Zr5Co6Zn (Immm, no. 71); r2SCAN with spin–orbit coupling; MAE per unit volume: 0.022 MJ/m³; E_MCA: 0.0043 meV per magnetic atom
CeCu2Al5 (Immm, no. 71); r2SCAN; unscreened plasma energy of the conduction electrons: 3.83 eV; unscreened plasma energy (minimum over polarisation directions): 3.42 eV; lowest plasmon energy: 14.50 eV; solar absorptance of an opaque sample: 38 %; visible light transmittance of a 10 nm film: 13 %; energy width ΔE of the hyperbolic window: 0.00 eV
Ca2CrH6 (Fm-3m); r2SCAN with spin–orbit coupling; mL(Cr) with spins along the c direction: -0.001 Bohr magnetons; Cr orbital magnetic moment (spin quantization axis along a): 0.004 Bohr magnetons
19H-carborundum, n-type carriers; r2SCAN with spin–orbit coupling; max. power factor/τ (Seebeck magnitude ≥ 100 μV/K, T = 900 K): 33 ×10¹⁰ W/(m K² s)
Hf6MnSb2 (P-62m); r2SCAN with spin–orbit coupling; MAE per unit volume: 2.08 MJ/m³; E_MCA: 2.4 meV per magnetic atom
VNiRhPt (I-4m2, no. 119); r2SCAN; Rh-site field-gradient asymmetry parameter: 0.13; electric field gradient (EFG) Vzz at platinum nuclei: 7.52 ×10²¹ V/m²; Pt-site field-gradient asymmetry parameter: 0.05
SrLuCuS3 (Cmcm, no. 63), p-type conduction; HSE06 with spin–orbit coupling; thermopower at 300 K for a doping level of 1e+18 cm⁻³: 534 uV/K; thermopower at 300 K for a doping level of 1e+19 cm⁻³: 340 uV/K; thermopower at 300 K for a doping level of 1e+20 cm⁻³: 167 uV/K; thermopower at 300 K for a doping level of 1e+21 cm⁻³: 60 uV/K
(pentafluorophenyl)silver(I) (AgC6F5) (Cmcm, no. 63), O substitutional on F (O_F), Wyckoff site 8g, x = 0.24, y = 0.4, z = 0.25, growth conditions minimizing the defect's E_form; r2SCAN+rVV10 with HSE06 band edges; ΔHf (EF = E_VBM + Eg/2): 0.77 eV
monoclinic lanthanum orthotantalate, Ta-on-La antisite (Ta_La), optimal growth conditions for forming the defect; r2SCAN with HSE06 band edges (remark: further charges may be stable); ΔHf (EF = E_VBM + Eg/2): -1.69 eV
ScTiSb (I4/mmm, no. 139); r2SCAN with spin–orbit coupling; MAE per unit volume: 0.0013 MJ/m³; E_MCA: 0.0005 meV per magnetic atom
La8Ir3PdAu4 (R-3m, no. 166), iridium-193 Mössbauer spectra; r2SCAN; iridium quadrupole splitting Δ: -0.96 mm/s; electric field gradient (EFG) Vzz at iridium nuclei: -6.24 ×10²¹ V/m²; Ir-site field-gradient asymmetry parameter: 0.07
La4NiCu3 (Pmm2, no. 25); r2SCAN; resistivity × MFP, worst axis: 38.7 ×10⁻¹⁶ Ω m²; spin polarisation of the current: 0.0 %